Crystal, Space group, Case, Method, Remark, Result
RhAl, Pm-3m, "free-standing 0.98 nm diameter [110] nanowire, 24 atoms per repeat, as Al12Rh12, 300 K, current along the wire", PBEsol on rescaled r2SCAN geometries, not checked against measurements, ballistic Landauer conductance 5.84 G₀; ballistic conductance per unit cross-sectional area 0.604 ×10¹⁵ S/m²; ballistic conductance per unit area relative to bulk 1.43; σ/σ_bulk (same constant τ) 1.11
amorphous SiO2 with 4.1×10¹⁴ OH/cm², -, "reaction O-H* + HfCl4 → O-HfCl3* + HCl at a full inhibitor layer of 1,3-diisopropylimidazol-2-ylidene (bound by IiPr + H* → C9H17N2*; 0.7 per nm²), in-plane cell area 1.45 nm², pressure of the gas 10 Pa", transition-state theory on optB88-vdW//r2SCAN+rVV10, not checked against measurements; one patch of a glass that a learned potential made; the slab has a lower form; with estimated vibrations, "activation energy for reaction out of the adsorbed state from the Arrhenius equation at 250 °C 1.08 eV; log10 of the first-order rate constant for reaction of the adsorbed species, in s⁻¹, at 250 °C 2.7; log10 of the reverse rate constant in s⁻¹ at 250 °C 4.3; Ea,des of the gaseous product at 250 °C (Arrhenius) 0.33 eV; decadic logarithm of the rate constant for release of the gaseous product from the surface in s⁻¹ at 250 °C 12.4; base-10 logarithm of the reactive sticking coefficient, 250 °C 0.0"
gas-phase ion-pair formation e⁻ + c-C4H6F2 → C4H5F2⁺ (SMILES FC1(F)[CH]CC1) (rearranged) + H⁻ + e⁻, -, "parent molecule: 1,1-difluorocyclobutane", CCSD(T)//ωB97X-D3(BJ), not checked against measurements, thermochemical reaction threshold ΔE(0 K) 10.77 eV
decomposition of the NH adsorbate to H and N adatoms on ruthenium (0001), -, -, harmonic transition-state theory on rev-vdW-DF2, this method missed its lab check on barriers, "log₁₀ of the forward rate constant kf (s⁻¹) at 200 °C 3.3; log₁₀ of the forward rate constant kf (s⁻¹) at 300 °C 5.1; log₁₀ of the forward rate constant kf (s⁻¹) at 400 °C 6.4; log10(k_rev/s⁻¹) at 300 °C, per site at unit coverages 2.5"
"a-InGaZnO4 surface, OH coverage 6.9 nm⁻²", -, "reaction O-Ta(NMe2)4* + H2O → O-Ta(NMe2)3(OH)* + HNMe2 (co-reactant's ligand exchange; following O-H* + Ta(NMe2)5 → O-Ta(NMe2)4* + HNMe2; the grafted Ta is bonded to two O of the surface), A = 1.16 nm² per surface cell", transition-state theory on r2SCAN+rVV10, this method missed its lab check on barriers; a higher saddle may lie on the way; a lower path may exist; one patch of a glass that a learned potential made; the barrier may be largely the molecule's release from another site, "log rate (base 10, s⁻¹ per free site) with the gas at 1 Torr as the initial state, at 100 °C -4.7; log rate (base 10, s⁻¹ per free site) with the gas at 1 Torr as the initial state, at 200 °C -3.5; log rate (base 10, s⁻¹ per free site) with the gas at 1 Torr as the initial state, at 300 °C -2.6; log rate (base 10, s⁻¹ per free site) with the gas at 1 Torr as the initial state, at 400 °C -2.0; log10 of the rate constant in s⁻¹ from the adsorbed state at 100 °C -4.7; log10 of the rate constant in s⁻¹ from the adsorbed state at 200 °C -1.0"
zinc-blende GaP, F-43m, "interstitial O, neutral", HSE06 (partly with r2SCAN force constants) + T-matrix and Boltzmann transport, "the same calculation in r2SCAN missed its lab check; rough, as an atom is too loosely held to be harmonic", "κL at 300 K with 1 × 10¹⁷ defects/cm³ 114 W m⁻¹ K⁻¹; lattice thermal conductivity κL (300 K, 1e18 defects/cm³) 111 W m⁻¹ K⁻¹; 300 K lattice thermal conductivity at a defect density of 1E19 cm-3 94.3 W m⁻¹ K⁻¹; phonon thermal conductivity at 300 K and a defect density of 1 × 10²⁰ cm⁻³ 51.3 W m⁻¹ K⁻¹; kL (300 K, defect conc. 1e21 cm⁻³) 21.7 W m⁻¹ K⁻¹"
single gas-phase pair of neutral Na and Si atoms, -, "zero of energy at infinitely separated atoms, lowest electronic state obtained", scalar-relativistic MP2, not checked against measurements, energy relative to the separated atoms at R = 0.1 Å 11450.7 eV; energy relative to the separated atoms at R = 0.125 Å 8042.3 eV; energy relative to the separated atoms at R = 0.15 Å 5943.5 eV; energy relative to the separated atoms at R = 0.2 Å 3535.5 eV; energy relative to the separated atoms at R = 0.25 Å 2234.7 eV; energy relative to the separated atoms at R = 0.3 Å 1479.4 eV
ruthenium aluminide (RuAl), "Pm-3m, #221", "C atoms randomly occupying interstitial sites, N_defects/N_sites = 2.8/100", LDA on PBEsol geometries, -, N(EF) 0.70 states/(eV atom)
"acac loss from adsorbed AlH2(acac), giving AlH2* + acac*, on Ir(111)", -, acac: acetylacetonate, harmonic transition-state theory on r2SCAN+rVV10//rev-vdW-DF2, "the same calculation in rev-vdW-DF2 missed its lab check on barriers; the path may rise further; the barrier may be far too high, as the path may not begin at the reactant's lowest pose; only an estimate, as no saddle converged", log10 of the reactive sticking coefficient at 300 °C -1.5
ruthenium monosilicide (RuSi), "Pm-3m, #221", stoichiometric compound, r2SCAN + transition-state theory with r2SCAN vibrations, this method missed its lab check on diffusion in compounds; a lower path may exist, "Arrhenius activation energy of the Si net-transport diffusion coefficient (not the tracer one) at 300 °C 2.40 eV; base-10 logarithm of the net-transport diffusion coefficient of silicon, as distinct from its tracer value, in cm²/s at 100 °C -32.8; base-10 logarithm of the net-transport diffusion coefficient of silicon, as distinct from its tracer value, in cm²/s at 300 °C -21.5; base-10 logarithm of the net-transport diffusion coefficient of silicon, as distinct from its tracer value, in cm²/s at 400 °C -18.4; Arrhenius prefactor of the net-transport (non-tracer) diffusivity of Si 0.4 cm²/s; activation volume ΔV* of the net-transport diffusion coefficient of Si (not the tracer coefficient) 1.06 atomic volumes"
gas-phase dissociative electron attachment e⁻ + MoO2EtCl → Mo(O)EtCl⁻ (rearranged) + O, -, -, CCSD(T)//ωB97X-D3(BJ), not checked against measurements; some of this molecule's thresholds have a large triples correction, thermochemical reaction threshold ΔE(0 K) 4.10 eV
bare Cu(111) surface, -, "MoCl5 adsorbed on a full inhibitor layer of butanethiol (bound by BuSH → C4H9S* + ½ H2; 6.1 per nm²), less one molecule per cell,, A = 1.48 nm² per cell", rev-vdW-DF2//r2SCAN+rVV10, "not checked against measurements; it binds more strongly between the inhibitors; the adsorbed precursor is ionized, so this holds only at about one per cell", "energy of molecular adsorption, with negative values meaning bound -1.38 eV"
perovskite SrTiO3 with 1 Ga for Ti and 1 Ta for Ti in 4 formula units, -, "lowest arrangement found, stress-free, space group P4", r2SCAN+rVV10, not checked against measurements, mean bond distance around Ti 1.953 Å; shortest nearest-neighbour bond length at Ti sites 1.883 Å; Ti effective coordination number 5.9; largest Ti displacement magnitude u_max from ideal positions 0.06 Å; largest O displacement magnitude u_max from ideal positions 0.34 Å
single gas-phase pair of neutral He and Mn atoms, -, "lowest state found, impact parameter b = 0, vs. Ecm", scalar-relativistic ωB97M-V, not checked against measurements, minimum interatomic separation R_min in a collision at 1000 eV 0.2177 Å; minimum interatomic separation R_min in a collision at 3000 eV 0.1156 Å
gas-phase reaction AlCl2(NiPr2) → AlCl2(NHiPr) + propene, -, -, PBE0-D3(BJ), -, size of the imaginary frequency along the reaction coordinate at the transition state 923 cm-1; breaking C-H bond length in the transition state 1.754 Å; breaking N-C bond length in the transition state 1.560 Å; d(N-H) of the forming bond in the transition state 1.138 Å
ordered Ga0.125Al0.875N, "Cm, #8", "Y replacing Ga, ordered phase of the alloy", r2SCAN, -, "nearest-neighbour Y–N distance, charge state +1 2.14 Å; Δr(Y) from the lattice site, q = +1 0.17 Å; nearest-neighbour Y–N distance, charge state 0 2.17 Å; Δr(Y) from the lattice site, q = 0 0.05 Å"